compound, space group, case, functional, molecular-field Néel point (fit to ordered spin states) [K], paramagnetic Curie temperature θp by total-energy mapping of magnetic orders [K], magnon band width W_mag (fit to spin configurations) [meV], spin-wave speed c from a spin model fitted to the energies of magnetic orderings [km s⁻¹]
NiPtO3, R3c, transition: Néel, r²SCAN+U fit to orders, 80, -79, 21, 7.1